Simulation summary

vdW-DF-cx gives monoclinic TaCl3 in C2/m a spin moment of Ta of 0.00 μB. OFR2 predicts that TaMn2 in P63/mmc has a spin moment of Ta of 0.05 μB and a spin moment of Mn of 1.19 μB.